Simulation summary

## KRb2Cu3As2 (space group R-3m)
PBEsol results
B_0: 25 GPa

## triclinic silver mercury iodide (AgHg₂I₅) (space group P1)
PBEsol results
B_0: 5 GPa

## orthorhombic silver aluminum fluoride (Ag₂AlF₅) (space group Immm)
PBEsol results
B_0: 73 GPa

## monoclinic AsBeGeP (space group Cc)
PET-OMAD-S+D3(BJ) (machine-learned potential) results
B_0: 84 GPa